Calculated properties

low-density non-crystalline InGaZnO4 (mass density 5.53 g/cm³), O atom (bonded to 2 Ga and 1 Zn; 2.91 Å from the defect) (the higher in coupling of 2 such) at an O vacancy holding one H (charge -1; as H on metal; the missing O was bonded to 1 Ga and 2 Zn; nearest metals Ga at 1.6 Å, Zn at 2.4 Å, Zn at 2.8 Å, Zn at 3.3 Å and Ga at 3.3 Å); LAK on r²SCAN geometries (remark: such values missed their lab check; a learned potential made the glass; metals trap two of the electrons, and in HSE06 such forms are almost never as stable as charge +1); quadrupole coupling C_Q of ¹⁷O: 4.84 MHz